Calculated properties

TaAlSn in No. 74 / DFT-LDA (remark: doubtful: it includes the strain energy of another functional's geometry) / energy relative to the composition-weighted average of TaSn₂ and TaAl₂ in their I4/mcm forms 35.66 meV per atom
Ta₂Al₃Sn in No. 69 / r2SCAN-L (remark: doubtful: the cell and its end members may not have kept one structure) / energy relative to the composition-weighted average of TaSn₂ and TaAl₂ in their I4/mcm forms -9.659 meV per atom